With DD-PBE0 on HSE06 geometries, we obtain for the carbon-indium pair (C_O–In_Hf) in baddeleyite-type hafnium oxide (charge 0, spin 1/2, on the O site with 3 Hf at a mean 2.08 Å, about C1 symmetry, nucleus: O with 1 C at 1.45 Å and 2 Hf at 2.13 to 2.15 Å, 1.45 Å from the atom with the most spin) an isotropic ¹⁷O hyperfine coupling a of -7.04 MHz, an axial ¹⁷O hyperfine coupling b (A∥ = a + 2b) of -11.8 MHz, a quadrupole coupling eQVzz/h of ¹⁷O of -8.07 MHz and a net spin on the atom (in its Voronoi cell) of 0.069 electrons.

Calculations on the magnesium-zirconium pair (Mg_Al–Zr_Al) in sapphire (alumina) (charge +1, spin 1/2, about C1 symmetry, nucleus: O with 3 Al at 1.86 to 1.95 Å and 1 Mg at 2.10 Å, 2.71 Å from the atom with the most spin) with PBEsol on HSE06 geometries yield an isotropic ¹⁷O hyperfine coupling a of -1.77 MHz, an axial ¹⁷O hyperfine coupling b (A∥ = a + 2b) of -5.13 MHz, a quadrupole coupling eQVzz/h of ¹⁷O of 2.74 MHz and a net spin on the atom (in its Voronoi cell) of 0.030 electrons.

Calculations on the aluminum-nitrogen pair (Al_Hf–N_O) in HZO (space group Pc) (polar orthorhombic phase, Hf and Zr in alternate (001) planes, charge +1, spin 1/2, on the O site with 2 Hf and 1 Zr at a mean 2.11 Å, about C1 symmetry, nucleus: O with 1 N at 1.40 Å, 1 Hf at 2.15 Å and 1 Zr at 2.29 Å, 1.4 Å from the atom with the most spin) with r²SCAN on HSE06 geometries (remark: in a test radical the isotropic part was over 25% off the all-electron value) yield an isotropic ¹⁷O hyperfine coupling a of -18.6 MHz and an axial ¹⁷O hyperfine coupling b (A∥ = a + 2b) of -18.6 MHz.

With r²SCAN on HSE06 geometries, we obtain for the calcium-vacancy pair (Ca_Zr–V_O) in monoclinic zirconia (space group P21/c) (charge -1, spin 1/2, on the O site with 3 Zr at a mean 2.09 Å, about C1 symmetry, nucleus: O with 2 Zr at 1.99 to 2.03 Å and 1 Ca at 2.29 Å, 3.68 Å from the atom with the most spin) (remark: in a test radical the isotropic part was over 25% off the all-electron value) an isotropic ¹⁷O hyperfine coupling a of -7.37 MHz and an axial ¹⁷O hyperfine coupling b (A∥ = a + 2b) of -1.79 MHz.